crystal & symmetry & case & method & result \\
\hline
tin(IV) sulfide (SnS2) & I-42d & temperature: 600, doping: 20 & a constant relaxation time in r2SCAN with spin-orbit coupling & Seebeck coefficient with 10²⁰ electrons per cm³ at 600 K from the bands alone -98 μV/K; Seebeck coefficient with 10²⁰ holes per cm³ at 600 K from the bands alone 386 μV/K \\
LiBaP & P-6m2 & - & a constant relaxation time in r2SCAN with spin-orbit coupling & Seebeck coefficient with 10²⁰ electrons per cm³ at 600 K from the bands alone -171 μV/K; Seebeck coefficient with 10²⁰ holes per cm³ at 600 K from the bands alone 169 μV/K \\
InGeTe & P-3m1 & temperature: 600, doping: 20 & a constant relaxation time in r2SCAN with spin-orbit coupling & Seebeck coefficient with 10²⁰ electrons per cm³ at 600 K from the bands alone -67 μV/K; Seebeck coefficient with 10²⁰ holes per cm³ at 600 K from the bands alone 94 μV/K \\
KYTe2 & R-3m & temperature: 600, bands: hse06, doping: 20 & Boltzmann transport at a constant relaxation time (r2SCAN's bands fitted to HSE06's, with spin-orbit coupling) & Seebeck coefficient with 10²⁰ electrons per cm³ at 600 K from the bands alone -232 μV/K; conductivity mass with 10²⁰ electrons per cm³ at 600 K 0.52 mₑ; complexity factor with 10²⁰ electrons per cm³ at 600 K 4.3; peak power factor with electrons at 600 K for 10 fs 36.2 μW/(cm K²); peak power factor with electrons at 600 K for 10 fs along the best axis 46.7 μW/(cm K²); ratio of the best axis's peak power factor with electrons at 600 K to the worst axis's at that doping 3.2 \\
KTaTe2 & P63/mmc & temperature: 600, bands: hse06, doping: 20 & Boltzmann transport at a constant relaxation time (r2SCAN's bands fitted to HSE06's, with spin-orbit coupling) & Seebeck coefficient with 10²⁰ electrons per cm³ at 600 K from the bands alone -319 μV/K; conductivity mass with 10²⁰ electrons per cm³ at 600 K 0.60 mₑ; complexity factor with 10²⁰ electrons per cm³ at 600 K 9.9; peak power factor with electrons at 600 K for 10 fs 74.7 μW/(cm K²); peak power factor with electrons at 600 K for 10 fs along the best axis 74.8 μW/(cm K²); ratio of the best axis's peak power factor with electrons at 600 K to the worst axis's at that doping 1.0 \\
KAuTe & Pmma & temperature: 600, doping: 20 & a constant relaxation time in r2SCAN with spin-orbit coupling & Seebeck coefficient with 10²⁰ electrons per cm³ at 600 K from the bands alone -138 μV/K; Seebeck coefficient with 10²⁰ holes per cm³ at 600 K from the bands alone 234 μV/K \\